IrO12RuSr8 (space group R-3, no. 148) by SevenNet-l3i5 (machine-learned potential) → polycrystalline transverse sound velocity 2.690 km s⁻¹, elastic Debye temperature θD 360.9 K
Co4MoRhRuTa (space group Amm2, no. 38) by MACE-MPA-0 (machine-learned potential) → polycrystalline transverse sound velocity 3.018 km s⁻¹, elastic Debye temperature θD 429.0 K
CsK3Au4 (space group Im-3m) by GGA-PBEsol → polycrystalline transverse sound velocity 1.156 km s⁻¹, elastic Debye temperature θD 121.8 K
AgCdGaTe4Zn (space group Pm, no. 6) by GGA-PBEsol → polycrystalline transverse sound velocity 1.626 km s⁻¹, elastic Debye temperature θD 174.1 K
La2Ir2Pt4Zn (space group C2/m) by PET-OMAD-S (machine-learned potential) → polycrystalline transverse sound velocity 1.718 km s⁻¹, elastic Debye temperature θD 218.3 K
In2Pd4Ti3 (space group P-3m1, no. 164) by GGA-PBEsol → polycrystalline transverse sound velocity 1.682 km s⁻¹, elastic Debye temperature θD 225.0 K
Rh2NiPtGe2 (space group P-4m2) by GGA-PBEsol → polycrystalline transverse sound velocity 2.325 km s⁻¹, elastic Debye temperature θD 316.3 K
AlCuSeTe (space group Cc, no. 9) by GGA-PBEsol → polycrystalline transverse sound velocity 2.308 km s⁻¹, elastic Debye temperature θD 266.9 K
La3YPtCu3 (space group Pmm2) by MACE-MPA-0 (machine-learned potential) → polycrystalline transverse sound velocity 1.392 km s⁻¹, elastic Debye temperature θD 160.5 K
Ag2Au4Pt9 (space group P-1, no. 2) by PET-OMAD-S (machine-learned potential) → polycrystalline transverse sound velocity 1.551 km s⁻¹, elastic Debye temperature θD 209.0 K
GeO12Si3Zn4 (space group R3, no. 146) by rigid-ion Morse (force field) → polycrystalline transverse sound velocity 4.048 km s⁻¹, elastic Debye temperature θD 649.1 K
As2CdIn2P2Sn (space group Fmm2, no. 42) by PET-OMat-S (machine-learned potential) → polycrystalline transverse sound velocity 2.338 km s⁻¹, elastic Debye temperature θD 255.4 K
Ti2FeIr2PdZnGa (space group I212121) by MACE-MPA-0 (machine-learned potential) → polycrystalline transverse sound velocity 2.145 km s⁻¹, elastic Debye temperature θD 297.7 K
La2PTe (space group Pmmn) by HSE → polycrystalline transverse sound velocity 2.516 km s⁻¹, elastic Debye temperature θD 266.2 K
HgMg2SSeTe (space group Cm, no. 8) by PET-OMat-S (machine-learned potential) → polycrystalline transverse sound velocity 1.816 km s⁻¹, elastic Debye temperature θD 197.9 K
Ba4O3S (space group P-43m, no. 215) by GGA-PBEsol → polycrystalline transverse sound velocity 1.095 km s⁻¹, elastic Debye temperature θD 121.1 K
Ca2MgNZn (space group P4/mmm, no. 123) by HSE → polycrystalline transverse sound velocity 3.501 km s⁻¹, elastic Debye temperature θD 420.4 K
Ag3AuBi4Cs8 (space group C2/m, no. 12) by PET-OMAD-S (machine-learned potential) → polycrystalline transverse sound velocity 0.930 km s⁻¹, elastic Debye temperature θD 89.28 K
Cd4Hg3Se4Te4Zn (space group Cm, no. 8) by MACE-MPA-0+D3(BJ) (machine-learned potential) → polycrystalline transverse sound velocity 1.337 km s⁻¹, elastic Debye temperature θD 142.2 K
Mn2O6Pb (space group P-31m, no. 162) by GGA-PBEsol (remark: not the ground state) → polycrystalline transverse sound velocity 3.144 km s⁻¹, elastic Debye temperature θD 468.5 K
Zr4IrPtNi2Ge8 (space group Cm) by MACE-MPA-0 (machine-learned potential) → polycrystalline transverse sound velocity 2.094 km s⁻¹, elastic Debye temperature θD 267.8 K
TiFe3Al2 (space group P4/mmm) by GGA-PBEsol → polycrystalline transverse sound velocity 4.125 km s⁻¹, elastic Debye temperature θD 599.3 K
HfMo4Si4Zr3 (space group Pm, no. 6) by SevenNet-l3i5 (machine-learned potential) → polycrystalline transverse sound velocity 2.640 km s⁻¹, elastic Debye temperature θD 343.8 K
AgCu3S8Si2Zn2 (space group P1, no. 1) by PET-OMat-S+D3(BJ) (machine-learned potential) → polycrystalline transverse sound velocity 2.628 km s⁻¹, elastic Debye temperature θD 333.6 K
Cd2MgO4Zn (space group P1, no. 1) by MACE-MPA-0 (machine-learned potential) → polycrystalline transverse sound velocity 2.311 km s⁻¹, elastic Debye temperature θD 318.5 K
Cs2RbCr3Se6 (space group Cm) by r²SCAN → polycrystalline transverse sound velocity 2.328 km s⁻¹, elastic Debye temperature θD 259.9 K
Na2Pb2S3 (space group C2/m, no. 12) by GGA-PBEsol → polycrystalline transverse sound velocity 1.724 km s⁻¹, elastic Debye temperature θD 187.4 K
CoCu2Ni3 (space group P-3m1, no. 164) by GGA-PBEsol → polycrystalline transverse sound velocity 3.098 km s⁻¹, elastic Debye temperature θD 468.2 K
As2SSc6Se3 (space group C2, no. 5) by r²SCAN → polycrystalline transverse sound velocity 3.412 km s⁻¹, elastic Debye temperature θD 415.2 K
Al3GaInN7Y2 (space group Cm, no. 8) by PET-MAD-S 1.6 (machine-learned potential) → polycrystalline transverse sound velocity 3.517 km s⁻¹, elastic Debye temperature θD 497.0 K
Mo3P6Sb2W (space group Cm, no. 8) by GGA-PBEsol → polycrystalline transverse sound velocity 3.795 km s⁻¹, elastic Debye temperature θD 496.7 K
ordered PtSe0.75S0.25 (space group P-1, no. 2) by PET-OMat-S (machine-learned potential) → polycrystalline transverse sound velocity 1.848 km s⁻¹, elastic Debye temperature θD 229.9 K